Crystal	Symmetry	Functional	Crystallographic density D_x [g/cm³]	Energy relative to competing phases [meV/atom]	Cohesive energy of the solid [eV atom⁻¹]
Hg3Cd2Te5	P3221	r²SCAN+rVV10	7.89	35	2.01